First-principles data

crystal  symmetry  system  functional  remark  quadrupole coupling eQVzz/h of ⁹⁵Mo [MHz]
bixbyite In2O3  Ia-3  Mo on In's site next to interstitial F, charge 0, spin 1, on the In site with 6 O at a mean 2.19 Å, about C1 symmetry, nucleus: Mo with 6 O at 1.96 to 2.17 Å and 1 F at 2.07 Å, part of the defect and with the most spin  PBEsol on HSE06 geometries  not checked against measurements  -3.95